Computed values

Q: What does r2SCAN give for Ba₂CaZn₁₁ in #71 (remark: doubtful: the cells may differ in a second way, such as a distortion that only some of them made, so their differences needn't come from the stated change)?
A: The electronic DOS in a window of about ±0.4 eV centered on the Fermi energy is 0.432 states/eV per atom, the isotropic shear modulus μ (Hill approximation) is 20.39 GPa and the VRH Young's modulus is 52.90 GPa.

Q: What does PBEsol give for Mg substituting for In (Mg_In) in Pd₃Cu₂In in #12 (1 in 6)?
A: The electronic DOS in a window of about ±0.4 eV centered on the Fermi energy is 0.303 states/eV per atom.

Q: What does HSE06 give for a neutral As vacancy in CsCuAs in C2/m (36-atom cell)?
A: The electronic DOS in a window of about ±0.4 eV centered on the Fermi energy is 0.286 states/eV per atom.

Q: What does mBEEF give for VRuRhZn in #216?
A: The electronic DOS in a window of about ±0.4 eV centered on the Fermi energy is 0.505 states/eV per atom.

Task: estimate the SG4 result for Au substituting for Ag (Au_Ag) in AgCu₂ in #164 (1 in 9).
Answer: electronic DOS in a window of about ±0.4 eV centered on the Fermi energy 0.297 states/eV per atom

Q: What does SOGGA give for Ge substituting for Al (Ge_Al) in ScCu₄Al in #216 (1 in 4)?
A: The electronic DOS in a window of about ±0.4 eV centered on the Fermi energy is 0.280 states/eV per atom.

Q: What does PBEsol give for B substituting for N in Zr3AlN in Cmcm (1 in 6)?
A: The electronic DOS in a window of about ±0.4 eV centered on the Fermi energy is 0.650 states/eV per atom.

Task: estimate the PBEsol result for neutral Ir on the Al site (Ir_Al) (8-fold site) in Ru₂IrNiAl₄ in #166 (32-atom cell).
Answer: electronic DOS in a window of about ±0.4 eV centered on the Fermi energy 0.365 states/eV per atom

Task: estimate the HSE06 result for Sc₆Ga₂O in #225.
Answer: electronic DOS in a window of about ±0.4 eV centered on the Fermi energy 0.801 states/eV per atom, isotropic shear modulus μ (Hill approximation) 44.42 GPa, VRH Young's modulus 113.6 GPa, stiffness matrix element C11 128.7 GPa, stiffness matrix element C12 64.16 GPa and stiffness matrix element C44 55.02 GPa

Q: What does PBEsol give for Zr₃W₃C₅ in #8?
A: The electronic DOS in a window of about ±0.4 eV centered on the Fermi energy is 0.366 states/eV per atom.

Task: estimate the r2SCAN result for S substituting for P (S_P) in LaTiPO in #129 (1 in 8).
Answer: electronic DOS in a window of about ±0.4 eV centered on the Fermi energy 0.462 states/eV per atom

Task: estimate the PBEsol+SOC result for TiWN₂ in #156.
Answer: electronic DOS in a window of about ±0.4 eV centered on the Fermi energy 0.590 states/eV per atom

Task: estimate the PBEsol result for Ti substituting for Ta (Ti_Ta) (next to 7 Al, 5 Cu, 1 Ta and 3 W) in Ta₃WCu₄Al₄ in #8 (1 in 9).
Answer: electronic DOS in a window of about ±0.4 eV centered on the Fermi energy 0.478 states/eV per atom

Task: estimate the optB86b-vdW result for Si substituting for Ge (Si_Ge) in Rh₃Ge₂ in #164 (1 in 12) (remark: doubtful).
Answer: electronic DOS in a window of about ±0.4 eV centered on the Fermi energy 0.317 states/eV per atom

Task: estimate the LAK result for neutral Ta on the Ti site (Ta_Ti) in Ti₂TaSn in #123 (32-atom cell).
Answer: electronic DOS in a window of about ±0.4 eV centered on the Fermi energy 0.694 states/eV per atom

Q: What does PBEsol give for Re substituting for W (Re_W) in WMo₂Al in #131 (1 in 8)?
A: The electronic DOS in a window of about ±0.4 eV centered on the Fermi energy is 0.438 states/eV per atom.

Q: What does r2SCAN give for Al substituting for Zn in Ba3Au2Zn2P4 in P-3m1 (1 in 8)?
A: The electronic DOS in a window of about ±0.4 eV centered on the Fermi energy is 0.217 states/eV per atom.

Task: estimate the PBEsol result for MgAuIn in #216 (remark: doubtful).
Answer: electronic DOS in a window of about ±0.4 eV centered on the Fermi energy 0.430 states/eV per atom

Q: What does PBEsol give for a neutral Fe-on-Ge antisite in Mn4FeGe3 in P-31m (32-atom cell)?
A: The electronic DOS in a window of about ±0.4 eV centered on the Fermi energy is 0.784 states/eV per atom, the DOS spin polarization near EF is -20.27 %, the total spin magnetic moment of the cell is 52.48 μ_B and the largest single-site spin moment (m_max) is 3.134 μ_B.

Task: estimate the LDA result for a neutral interstitial B atom (Bᵢ) in SrNb₅O₈ in #83 (28-atom cell).
Answer: electronic DOS in a window of about ±0.4 eV centered on the Fermi energy 0.197 states/eV per atom

Task: estimate the HSE06 result for Ga substituting for Hg in HgGeTe in P3m1 (11.1% Ga).
Answer: electronic DOS in a window of about ±0.4 eV centered on the Fermi energy 0.225 states/eV per atom

Task: estimate the HSE06 result for Fe substituting for Ru (Fe_Ru) (4-fold site) in Y₃Ru₃Ga₈ in #12 (1 in 6).
Answer: electronic DOS in a window of about ±0.4 eV centered on the Fermi energy 0.370 states/eV per atom, DOS spin polarization near EF 2.59 %, total spin magnetic moment of the cell 3.238 μ_B and largest single-site spin moment (m_max) 3.260 μ_B

Q: What does HSE06 give for Ge3C2 in Imm2?
A: The electronic DOS in a window of about ±0.4 eV centered on the Fermi energy is 0.031 states/eV per atom.

Q: What does HSE12s give for HfV₃Ga₂N₂ in #156?
A: The electronic DOS in a window of about ±0.4 eV centered on the Fermi energy is 0.471 states/eV per atom.

Task: estimate the mBEEF result for MgYRh in #62.
Answer: electronic DOS in a window of about ±0.4 eV centered on the Fermi energy 0.494 states/eV per atom

Q: What does r²SCAN+SOC give for a neutral Pd vacancy defect (Vac_Pd) in SrPd₂Au₄ in #139 (28-atom cell)?
A: The electronic DOS in a window of about ±0.4 eV centered on the Fermi energy is 0.320 states/eV per atom.

Q: What does GAM give for neutral Al on the Ni site (Al_Ni) (next to 6 Al and 3 Hf) in YHfNi₂Al₄ in #38 (32-atom cell)?
A: The electronic DOS in a window of about ±0.4 eV centered on the Fermi energy is 0.436 states/eV per atom.

Q: What does HSE06 give for a neutral interstitial O atom (Oᵢ) in MnPd₃ in #194 (24-atom cell)?
A: The electronic DOS in a window of about ±0.4 eV centered on the Fermi energy is 0.446 states/eV per atom, the DOS spin polarization near EF is -37.86 %, the total spin magnetic moment of the cell is 31.24 μ_B and the largest single-site spin moment (m_max) is 4.441 μ_B.

Q: What does PBEsol give for TaW₂Mo₂Si₁₀ in #139?
A: The electronic DOS in a window of about ±0.4 eV centered on the Fermi energy is 0.174 states/eV per atom, the isotropic shear modulus μ (Hill approximation) is 182.6 GPa, the VRH Young's modulus is 428.6 GPa, the stiffness matrix element C11 is 383.1 GPa, the stiffness matrix element C12 is 145.0 GPa and the stiffness matrix element C13 is 100.5 GPa.

Task: estimate the PBEsol result for V substituting for Ti (site 4 of 4) in HfTi7N8 in C2/m (1 in 21).
Answer: electronic DOS in a window of about ±0.4 eV centered on the Fermi energy 0.421 states/eV per atom

Q: What does AM05 give for a neutral Ru vacancy in Ti2Ru in P4/mmm (24-atom cell)?
A: The electronic DOS in a window of about ±0.4 eV centered on the Fermi energy is 0.979 states/eV per atom.

Task: estimate the HSE06 result for Cd substituting for In (Cd_In) in Pd₂ZnIn in #123 (1 in 8).
Answer: electronic DOS in a window of about ±0.4 eV centered on the Fermi energy 0.309 states/eV per atom